DFT results

an O vacancy near the interface of amorphous SiO2 on β-Ga2O3(010) (2.4 Å into the β-Ga2O3 from interface 1, at a site bonded to 4 Ga) was studied in HSE (remark: one site in one model; this method missed its lab check), where its a_iso (69Ga, atom with the most spin, q = +1) equals 2563.5 MHz.

nitrogen vacancy near the SiO₂/GaN(11̄00) interface (d = 1.7 Å from interface 1 into GaN, NN: 4 Ga) was studied in HSE (remark: one site in one model; this method missed its lab check), where its a_iso (69Ga, atom with the most spin, q = 0) equals 1600.8 MHz.